DFT results

With PBEsol, we obtain for Ge4CoSi11 (Cm, no. 8) (close pair) (remark: doubtful: the reference from which the result counts may be unsound) a pair association energy (negative favors association) of -0.152 eV.

Calculations on neutral antisite Be on the Al sublattice (Be_Al) in Be4CuAl (Cm, no. 8) (under -4.5% of biaxial strain in the (110) plane, 36-atom cell) with PBE yield a mean density of states in a window of roughly ±0.4 eV centred on EF of 0.159 states/eV per atom.

With SCAN, we obtain for ordered TiSi0.75Ge0.25 (Pmmm, no. 47) (remark: doubtful: it includes the strain energy of another functional's geometry) a formation energy per atom of -0.5 eV per atom.

Calculations on the (010) surface of SnGe2N4 (P21/m) (6.4 Å film) with r2SCAN yield an ionization potential (IP) of 6.2 eV.

With PBE0, we obtain for a Cu-on-Mg substitution (Cu_Mg) in perovskite potassium magnesium fluoride (25% Cu) a calculated widest gap in the density of states around EF of 5.318 eV, a calculated ε(lowest unoccupied) − ε(highest occupied) of 0.000 eV, a net spin magnetic moment per cell of 1 μB and a largest atomic spin magnetic moment of 0.801 μB.

Calculations on a Zr-on-Ta substitution (Zr_Ta) in TaWMo (I4mm, no. 107) (1 in 9) with PET-OMat-S (machine-learned potential) yield a substitutional energy of 0.5 eV.

With revPBE+D3(BJ), we obtain for Na2AuAs (Cmcm, no. 63) a formation energy per atom of -0.5 eV per atom.

Calculations on a two-dimensional structure of alpha-platinum dioxide (P-3m1, no. 164) (2 layers) with vdW-DF-C09 yield a harmonic mean of the directional hole effective masses of 1.874 m_0.